{"formula": "Mo-W-Fe-Pt compound MoWFe2Pt4", "sg": "#123", "case": "superlattice, 1/1 stacking", "xc": "DFT (r2SCAN)", "longitudinal speed of sound in a polycrystal [km/s]": 5.039, "transverse speed of sound in a polycrystal [km/s]": 2.792, "elastic Debye temperature [K]": 379.2}
{"formula": "Cu3Au-type PtCu3", "xc": "DFT (r2SCAN)", "density of states within about 0.4 eV of the Fermi level [states/eV per atom]": 0.424}
{"formula": "CrFeSi2", "sg": "Fm-3m", "xc": "RPA@PBEsol", "remark": "doubtful: it includes the strain energy of another functional's geometry", "formation energy [eV per atom]": -0.08}
{"formula": "AgPSe", "sg": "Pnma", "xc": "DFT (r2SCAN)", "lattice constant a [Å]": 12.41, "lattice constant b [Å]": 3.651, "lattice constant c [Å]": 6.014, "density [g/cm³]": 5.308, "mean distance to the nearest neighbour [Å]": 2.291, "mean distance from P to its 4 nearest neighbours [Å]": 2.319}